Simulation summary

Task: estimate the HSE12s result for the (11-20) surface of NiB4 (R-3m) (5.8 Å film).
Answer: computed band gap 0.00 eV